GdPtBi (F-43m) by r2SCAN+rVV10 → formation energy per atom -1.11 eV/atom